1. Mn occupying an Al site at the coincidence-site-lattice Σ5 (310)[001] symmetric tilt boundary in θ-CuAl₂, X_Al substitutional at the GB, distance to GB plane 1.5 Å, one X atom per 0.91 nm²: r2SCAN (remark: not checked against measurements) ΔE_seg from a substitutional site in bulk CuAl₂ (negative = attractive) -0.12 eV